DFT results

HfZrS3Se in P3m1, +1.2% biaxial strain in the (0001) plane; MACE-MPA-0+D3(BJ) (machine-learned potential); atomic volume: 22.8 Å^3/atom